First-principles data

Ti25Mo5N29 (P4/m); DFT (r2SCAN); density 6.07 g cm⁻³; formation energy with respect to competing phases 20 meV atom⁻¹; cohesive energy 6.52 eV/atom; density of states at the Fermi level 0.40 per eV per atom
Al2Te5 (C2/m); r2SCAN+rVV10; density 5.05 g cm⁻³; formation energy with respect to competing phases -8 meV atom⁻¹; cohesive energy 3.24 eV/atom
CsTl3F4 (P4/nmm); r2SCAN+rVV10; density 7.69 g cm⁻³; formation energy with respect to competing phases 48 meV atom⁻¹; cohesive energy 3.52 eV/atom
Nb17Se3S4 (P4mm); r2SCAN+rVV10; density 7.50 g cm⁻³; formation energy with respect to competing phases 101 meV atom⁻¹; cohesive energy 6.21 eV/atom; density of states at the Fermi level 0.61 per eV per atom
Al4Si33C36 (P3m1), no spin; DFT (r2SCAN); density 3.20 g cm⁻³; cohesive energy 6.29 eV/atom
NdSb5O12 (R-3m); DFT (r2SCAN); density 6.27 g cm⁻³; formation energy with respect to competing phases -8 meV atom⁻¹
WSeCl4 (I4); r2SCAN+rVV10; density 4.02 g cm⁻³; formation energy with respect to competing phases 24 meV atom⁻¹; cohesive energy 3.65 eV/atom
ZnCrF7 (Imma); r2SCAN+rVV10; density 3.53 g cm⁻³; formation energy with respect to competing phases 20 meV atom⁻¹; cohesive energy 3.75 eV/atom
Cu2SnSb2 (P63/mmc); DFT (r2SCAN); density 7.75 g cm⁻³; formation energy with respect to competing phases 89 meV atom⁻¹; cohesive energy 3.15 eV/atom; density of states at the Fermi level 0.48 per eV per atom
NaLa(O2)2 (I41/amd); DFT (r2SCAN); density 4.79 g cm⁻³; formation energy with respect to competing phases 78 meV atom⁻¹; cohesive energy 4.65 eV/atom
Al3O3(PO4) (C2); DFT (r2SCAN); density 2.76 g cm⁻³; formation energy with respect to competing phases 92 meV atom⁻¹; cohesive energy 6.07 eV/atom
NaMgHf2AuB5 (P-3m1); DFT (r2SCAN); density 8.61 g cm⁻³; cohesive energy 5.69 eV/atom; density of states at the Fermi level 0.135 per eV per atom
Ta2MnCo5B2 (P4/mbm); DFT (r2SCAN); density 11.16 g cm⁻³; formation energy with respect to competing phases 21 meV atom⁻¹; cohesive energy 5.91 eV/atom; density of states at the Fermi level 0.35 per eV per atom
Mn2Rh2Sb (P4/nmm); DFT (PBEsol); density 9.54 g cm⁻³; density of states at the Fermi level 0.62 per eV per atom
Ba2SrLa5Ir2Ga10 (R-3m); r2SCAN+rVV10; density 6.38 g cm⁻³; formation energy with respect to competing phases 44 meV atom⁻¹; cohesive energy 4.34 eV/atom; density of states at the Fermi level 0.55 per eV per atom
CsRuIrSi2 (I-4m2); DFT (r2SCAN); density 6.50 g cm⁻³; formation energy with respect to competing phases 156 meV atom⁻¹; cohesive energy 5.09 eV/atom; density of states at the Fermi level 0.42 per eV per atom
L21 Co2FeGe; DFT (r2SCAN); density 8.82 g cm⁻³; formation energy with respect to competing phases -23 meV atom⁻¹; cohesive energy 4.70 eV/atom; density of states at the Fermi level 0.15 per eV per atom
BiAs (Pnma); r2SCAN+rVV10; density 8.30 g cm⁻³; formation energy with respect to competing phases 43 meV atom⁻¹; cohesive energy 2.81 eV/atom; density of states at the Fermi level 0.03 per eV per atom
Co2HfGe (Fm-3m); DFT (r2SCAN); density 11.36 g cm⁻³; cohesive energy 5.36 eV/atom; density of states at the Fermi level 0.17 per eV per atom
LiRh2O4 (P21/c); DFT (r2SCAN); density 6.39 g cm⁻³; formation energy with respect to competing phases -12 meV atom⁻¹; cohesive energy 4.64 eV/atom
NiCu2Al3 (P-3m1); revTPSS; density 5.95 g cm⁻³; density of states at the Fermi level 0.19 per eV per atom
Ca6PtI10 (P-1); r2SCAN+rVV10; density 4.34 g cm⁻³; formation energy with respect to competing phases 108 meV atom⁻¹; cohesive energy 3.61 eV/atom
Lu2ZnSe4 (R-3m); DFT (r2SCAN); density 6.73 g cm⁻³; formation energy with respect to competing phases 32 meV atom⁻¹; cohesive energy 4.60 eV/atom
Ni3Te (Cmcm); DFT (r2SCAN); density 9.25 g cm⁻³; formation energy with respect to competing phases 128 meV atom⁻¹; cohesive energy 4.03 eV/atom; density of states at the Fermi level 0.90 per eV per atom